{"formula": "gas-phase dissociative ionization e⁻ + InMe2(CF3) → InMe(CF3)⁺ + CH3 + 2 e⁻", "xc": "PBE0-D3(BJ)//ωB97X-D3(BJ)", "remark": "not checked against measurements", "thermochemical threshold Eth(0 K) [eV]": 9.33}
{"formula": "CH₃CH₂OH(ads) → CH₃CHOH(ads) + H(ads) on Mo(110) at a F precoverage of 10.7 nm⁻²", "case": "supercell area of 1.12 nm²", "xc": "harmonic transition-state theory on r²SCAN+rVV10//rev-vdW-DF2", "remark": "the same calculation in rev-vdW-DF2 missed its lab check on clean surfaces' barriers; the layer rearranges into a higher form than its reference, and a lower one may exist; the layer has a lower arrangement that the search missed; the barrier may be too high, as the path starts above the reactants' lowest state", "base-10 logarithm of the per-site reverse rate constant in s⁻¹ at 300 °C and unit coverages": 3.9}
{"formula": "polar o-phase (Pca21) HfO₂ (011) film with 8 layers of metal ions and vacuum on both sides", "case": "biaxially strained by -1.5%, bare surfaces, polar axis [001], surface polarity assigned as cut", "xc": "r²SCAN+rVV10", "remark": "not checked against measurements; the film left that phase as it relaxed, and what it became depends on the search", "mean nearest-neighbor cation–anion distance in cation layer 7 from the polarization's positive face [Å]": 2.123, "mean nearest-neighbor cation–anion distance in cation layer 8 from the polarization's positive face [Å]": 2.097}
{"formula": "CN adsorbed on Al/Ni-terminated NiAl(110)", "xc": "rev-vdW-DF2", "Bader net charge Q_ads [e]": -1.39, "adsorption-induced work function change at a coverage of one adsorbate per 0.94 nm² [eV]": 0.00, "highest harmonic wavenumber of the adsorbate [cm^-1]": 1654}
{"formula": "the aqueous cleavage of the Si-N bond of Si(OH)3-N(SiH3)2 (a cluster model of silicon nitride) by water (helped by HF)", "case": "3 further explicit waters, etchant at 1 mol/L, associative path", "xc": "LC-ωPBE-D3(BJ)/SMD//B3LYP-D4", "remark": "this method missed its lab check", "G(reactant complex) − G(separated reactants) at 25 °C [kJ/mol]": 22.9, "ΔG_TS1 relative to the sum of the isolated reactants (Si–O bond making, T = 25 °C) [kJ/mol]": 84.6, "free energy of the adduct intermediate relative to the isolated reactants at 25 °C [kJ/mol]": 59.0, "relative Gibbs energy of the post-reaction complex (25 °C, separated reactants as zero) [kJ/mol]": 4.4}
{"formula": "otherwise hydrogen-terminated Si(001) 2x1 surface", "case": "reaction SnCl4(g) → SnCl3* + Cl* (dissociative adsorption) at neighbouring atoms of two dimers in one row (bare Si and bare Si), 2.36 nm² supercell", "xc": "r²SCAN+rVV10", "ZPE correction to the reaction energy, separated reactants → product [eV]": 0.04}
{"formula": "two-atom system of uncharged Cu and Hf in free space", "case": "lowest electronic state found, relative to the separated-atom limit", "xc": "scalar-relativistic PBE0", "remark": "not checked against measurements", "energy relative to the separated atoms at R = 0.35 Å [eV]": 7433.0, "energy relative to the separated atoms at R = 0.4 Å [eV]": 4994.8, "energy relative to the separated atoms at R = 0.45 Å [eV]": 3474.4, "energy relative to the separated atoms at R = 0.5 Å [eV]": 2484.9, "energy relative to the separated atoms at R = 0.6 Å [eV]": 1328.7, "energy relative to the separated atoms at R = 0.7 Å [eV]": 719.6}
{"formula": "gaseous TaCl4(OtBu)⁺", "case": "doublet, cation of: (tert-butoxo)tetrachlorotantalum", "xc": "ωB97X-D3(BJ)", "length of the shortest bond between central Ta and ligand Cl [Å]": 2.246, "maximum Ta–Cl distance (central atom to ligand) [Å]": 2.428, "Ta–O distance [Å]": 1.763, "narrowest Cl–Ta–Cl angle [deg]": 63, "largest chlorine–tantalum–chlorine bond angle [deg]": 144, "smallest ∠(Cl–Ta–O) [deg]": 105}
{"formula": "3C-SiC", "sg": "F-43m", "case": "Ga on C's site, charge +2, 3 unpaired electrons", "xc": "DFT (r2SCAN)", "onsite force constant Φii of the gallium atom along any direction [eV/Å²]": 16.0}
{"formula": "gaseous Ni(CO)3(PH3)⁺", "case": "doublet, cation of: tricarbonyl(phosphine)nickel", "xc": "ωB97X-D3(BJ)", "net Hirshfeld charge on the Ni atom [e]": 0.10, "Hirshfeld charge per carbonyl ligand [e]": 0.19, "net charge on coordinated phosphine from Hirshfeld population analysis [e]": 0.36, "Hirshfeld spin population on the Ni atom": 0.88, "spin population per CO ligand (Hirshfeld)": 0.03, "Hirshfeld spin population (Nα − Nβ) of the phosphine moiety": 0.04}
{"formula": "amorphous SiOCN with 11 at.% H (Si₄₀O₄₀N₁₈C₁₀H₁₄ model)", "case": "reaction Si-O + NH3 → Si-NH2 + H-O of one molecule with one Si-O bond, lowest of all such bonds tested", "xc": "r²SCAN+rVV10", "remark": "this method missed its lab check on reaction energies; the glass is a bond-switching model", "ΔE_rxn (vs. free molecule + empty glass, negative = favourable) [eV]": -0.96}
{"formula": "low-density amorphous InGaZnO₄ (4.75 g/cm³)", "case": "O atom (bonded to 2 In, 1 Ga and 1 Zn at 1.86 to 2.31 Å), non-defective cell, melt-quench realization 5", "xc": "HSE06 on r²SCAN geometries", "remark": "such values missed their lab check; a learned potential made the glass", "C_Q (e²qQ/h) of ¹⁷O [MHz]": -2.11}
{"formula": "cyclo[CH(O)CH₂CH₂CHCHCH₂CH₂CH]* → cod* + O* on Ir(111)", "case": "cod: 1,5-cyclooctadiene", "xc": "harmonic transition-state theory on optB88-vdW//rev-vdW-DF2", "remark": "the same calculation in rev-vdW-DF2 missed its lab check on barriers", "log10 of the rate constant of the forward reaction in s⁻¹ at 200 °C": 3.2, "log10 of the rate constant of the forward reaction in s⁻¹ at 300 °C": 5.0, "log10 of the rate constant of the forward reaction in s⁻¹ at 400 °C": 6.3, "base-10 logarithm of the per-site reverse rate constant in s⁻¹ at 300 °C and unit coverages": 2.3}
{"formula": "amorphous oxide of Ga and Zn in the atomic ratio 1:5", "case": "H atom (neighbours Zn at 1.71 Å (which has 3 O), Zn at 1.72 Å (3 O); nearest O at 2.60 and 2.62 Å) at an O vacancy holding one H (charge 0; as H on metal; the missing O was bonded to 1 Ga and 3 Zn; nearest metals Ga at 1.7 Å, Zn at 2.0 Å, Zn at 2.0 Å, Zn at 2.2 Å and Zn at 3.1 Å)", "xc": "DFT (r2SCAN)", "remark": "a learned potential made the glass; this form is never the stable one in HSE06", "s-orbital spin population in the atom's PAW sphere [electrons]": 0.022}
{"formula": "polar orthorhombic HfO₂ (space group 29) with cation-site Ba at 9.38% and compensating O vacancies on 4.69% of the O sublattice", "case": "fully relaxed, one Hf₂₉Ba₃O₆₁ special quasirandom structure (SQS), single-domain, x_1 along the long axis and x_3 along P, with P referenced to fluorite", "xc": "hybrid DFT (HSE06)", "remark": "not checked against measurements; a more distorted form of the stress-free polar phase is lower", "stiffness tensor element c44 [GPa]": 78, "stiffness tensor element c55 [GPa]": 61, "stiffness tensor element c66 [GPa]": 94}
{"formula": "H-passivated Si(001) (2×1) in which the first atom's dimer partner is one Sb atom", "case": "reaction H* + H* → H2(g) (recombinative desorption) at neighbouring atoms of two dimers in one row (Si-H and Si-H), no H bonded to Sb, surface unit cell of 2.36 nm²", "xc": "r²SCAN+rVV10", "remark": "not checked against measurements", "reaction energy including product desorption [eV]": 2.32, "reaction energy, final state = products on the surface before desorption [eV]": 2.28, "ΔE_des of the gaseous product [eV]": 0.04}
{"formula": "clean RuAl(110) surface", "case": "C atom (bonded to H, 2 C and Ru; one of 8 alike) of intact adsorbed RuCp2, surface concentration Γ = 1.00 nm⁻²", "xc": "r²SCAN ΔSCF on r²SCAN+rVV10 geometries", "remark": "not checked against measurements; at best metastable, as a reacted form is lower", "initial-state part of the C 1s shift (relative to C bonded to H, 2 C and Ru in gaseous RuCp2, after adding the adsorbate-free surface's work function) [eV]": 1.34}
{"formula": "gas-phase reaction Ru(dmbd)(CO)3 → Ru(dmbd)(CO)2 + CO", "case": "dmbd: 2,3-dimethylbutadiene", "xc": "CCSD(T)//PBE0-D3(BJ)", "remark": "the same calculation in ωB97M-V missed its lab check", "ΔHr(T = 298 K) [kJ/mol]": 167.0}
{"formula": "wurtzite GaN with Mg on 12.5% of the cation sites and Zr on 12.5% of the cation sites", "case": "stress-free, one quasi-random Ga36Mg6Zr6N48 cell", "xc": "r²SCAN+rVV10", "cell volume normalised by the number of cation sites [Å3]": 23.94, "c/a lattice parameter ratio": 1.592, "average internal cell parameter u, in units of c": 0.3832}
{"formula": "adsorbed SiBr₂I₂ on Si-terminated tetragonal MoSi₂(112)", "xc": "detailed balance with unit sticking on RPBE//rev-vdW-DF2", "remark": "the same calculation in rev-vdW-DF2 missed its lab check on binding energies; an adsorbate has partly split", "log10 of the desorption rate constant in s⁻¹ at 200 °C": 10.9, "log10 of the desorption rate constant in s⁻¹ at 300 °C": 11.8, "log10 of the desorption rate constant in s⁻¹ at 400 °C": 12.4}
{"formula": "hafnium silicate (HfSiO₄)", "sg": "I4₁/amd", "case": "P_Si defect, spin magnetic moments of 1 and 0 μB in charge states 0 and -1, respectively", "xc": "HISS", "remark": "one charge is never the lowest (negative U); it has rearranged away from the named sites; one vibration describes it poorly; such values missed their lab check", "Huang–Rhys factor in charge state 0, starting from the geometry of charge state -1": 47, "effective harmonic phonon energy of the q = 0 potential energy curve in the 0/-1 configuration coordinate diagram [meV]": 68, "Huang–Rhys factor in charge state -1, starting from the geometry of charge state 0": 48, "effective harmonic phonon energy of the q = -1 potential energy curve in the 0/-1 configuration coordinate diagram [meV]": 51, "photoluminescence linewidth at 0 K for recombination of a valence-band hole with the defect in charge state -1 [eV]": 0.58}
{"formula": "formation of RuH(CH₃O)(CO)₃ from Ru(CO)₃ and CH₃OH by gas-phase oxidative addition", "xc": "CCSD(T)//ωB97X-D3(BJ)", "remark": "the same calculation in ωB97M-V missed its lab check on transition metals' reaction enthalpies", "ΔHr(T = 298 K) [kJ/mol]": -125.5}
{"formula": "gaseous Ni(N2)⁻", "case": "doublet, in loosely held pieces, anion of: (dinitrogen)nickel", "xc": "ωB97X-D3(BJ)", "E_ZPE [eV]": 0.160}
{"formula": "gaseous Si(NMe2)3(OEt)", "case": "name: tris(dimethylamino)(ethoxy)silane", "xc": "binary-encounter-Bethe (BEB) theory on Hartree-Fock orbitals with an ωB97M-V threshold", "remark": "not checked against measurements", "electron-impact TICS at 50 eV [Å²]": 29.8, "electron-impact TICS at 70 eV [Å²]": 32.1, "electron-impact TICS at 100 eV [Å²]": 31.6, "electron-impact TICS at 200 eV [Å²]": 25.4, "electron-impact TICS at 500 eV [Å²]": 15.0, "electron-impact TICS at 1000 eV [Å²]": 9.12}
{"formula": "wurtzite GaN containing 8.33 at.% yttrium relative to total cations", "case": "(0001) layer biaxially strained by +3%, one Ga₄₄Y₄N₄₈ quasirandom cell, no configurational averaging", "xc": "DFT (r2SCAN)", "remark": "not checked against measurements", "electromechanical coupling factor kt² [%]": 6.5}
{"formula": "clean Ru(0001)", "case": "surface Ru atom (bonded to H and 9 Ru, and to 2 B of the adsorbate; level with the adsorbate-free surface's top heavy atom) beside reacted B2H6 (split into B2H5 (on Ru) and H (on Ru)), surface concentration Γ = 0.99 nm⁻²", "xc": "r²SCAN ΔSCF on r²SCAN+rVV10 geometries", "remark": "its lab check passed, but had no case like this; other products may be lower", "Ru 3d5/2 XPS peak position on a Fermi-referenced binding-energy scale calibrated with one measured line [eV]": 279.84, "Ru 3d5/2 relative binding energy (substrate line set to zero) [eV]": -0.16, "Ru 3d5/2 CLS in the initial-state approximation, relative to the substrate peak [eV]": -0.24, "final-state component of the Ru 3d5/2 CLS (referenced to the substrate line) [eV]": 0.08}
{"formula": "Si-terminated Mo₅Si₃(110) with an adlayer of NH₃", "case": "supercell area of 1.01 nm²", "xc": "rev-vdW-DF2", "remark": "not checked against measurements; a forced packing, past saturation", "coverage-averaged adsorption energy at 6.0/nm², per adsorbate, negative when stable [eV]": -0.34}
{"formula": "S adsorbed on clean Cu(110), coverage 8.4 nm⁻²", "case": "reaction H2S(g) → S(surface) + H2(g), 0.72 nm² supercell", "xc": "r²SCAN+rVV10", "remark": "this method missed its lab check; a rebuilt layer, which a real surface needn't reach", "mean reaction energy between zero coverage and this coverage [eV]": -1.49}
{"formula": "wurtzite ZnO with Li on 8.33% of the cation sites and Ga on 8.33% of the cation sites", "case": "stress-free, one quasi-random Zn40Li4Ga4O48 cell, single domain", "xc": "hybrid DFT (HSE06)", "remark": "not checked against measurements", "stiffness tensor element c11 [GPa]": 199, "stiffness tensor element c12 [GPa]": 108, "stiffness tensor element c13 [GPa]": 90, "stiffness tensor element c33 [GPa]": 189, "stiffness tensor element c44 [GPa]": 42}
{"formula": "bilayer of a-Al₂O₃ on top of a-InGaZn₄O₇", "case": "O vacancy (charge 0; 5.1 Å into the amorphous Al2O3 from the interface; nearest its centre are Al at 1.4 Å, Al at 1.7 Å and Al at 1.7 Å) in a stack", "xc": "PBEsol on HSE06 geometries", "remark": "atoms' shifts narrowly missed their lab check; one small model of the interface", "defect-induced initial-state Al 2p core-level shift for one atom 3.4 Å from the defect center [eV]": 0.22, "defect-induced initial-state O 1s core-level shift for one atom 3.6 Å from the defect center [eV]": 0.09, "defect-induced initial-state Al 2p core-level shift for one atom 3.6 Å from the defect center [eV]": 0.07, "defect-induced ΔEB(O 1s) (initial state, averaged over 2 atoms 3.7 Å from the defect center) [eV]": 0.08}
{"formula": "gas-phase dissociation HfCl2(OEt) → HfCl2 + OEt", "xc": "B2GP-PLYP-D3(BJ)//ωB97X-D3(BJ)", "remark": "not checked against measurements; spin-contaminated; a structure keeps a stray imaginary mode", "bond dissociation energy at 0 K [eV]": 5.38}
{"formula": "a-SiO₂ with an OH site density of 4.1 sites/nm²", "case": "reaction Mo(cht)(CO)3 → Mo(cht)(CO)2* + CO (Mo(cht)(CO)3 = tricarbonyl(cycloheptatriene)molybdenum), 1.45 nm² slab cell, gas phase at 10 Pa", "xc": "transition-state theory on r²SCAN+rVV10", "remark": "this method missed its lab check on sticking probabilities; one patch of a glass that a learned potential made; the slab has a lower form", "activation energy for reaction out of the adsorbed state from the Arrhenius equation at 250 °C [eV]": 1.80, "log10 of the forward prefactor in s⁻¹ at 250 °C, with the adsorbed state as the initial state": 14.1, "log10(k/s⁻¹) from the adsorbed state at 250 °C": -3.3, "log kb (base 10, backward reaction, s⁻¹) at 250 °C": 10.2, "log10 of the reactive sticking coefficient at 250 °C": -12.5}